First-principles data

| Crystal | Symmetry | System | Method | Remark | Result |
|---|---|---|---|---|---|
| RuSi | Pm-3m | vacancy-mediated migration of titanium, substitutional on the Si site, paired with V_Si | DFT-r2SCAN | not checked against measurements; activation energies built on it missed their lab check | barrier to long-range 3D migration 4.09 eV; maximum saddle-point energy of the dopant-moving jumps, with the lowest dopant–vacancy pair as zero 4.09 eV |
| amorphous oxide with a metal composition of In:Ga:Zn = 2:1:3 | - | O atom (bonded to 1 In and 3 Zn; 3.31 Å from the defect) at an O vacancy (charge +2; the missing O was bonded to 2 In and 1 Zn; nearest metals Zn at 2.3 Å, In at 2.3 Å, In at 2.8 Å, In at 3.1 Å and In at 3.2 Å) | LAK on r2SCAN geometries | such values missed their lab check; a learned potential made the glass | nuclear quadrupole coupling constant C_Q of ¹⁷O -1.50 MHz |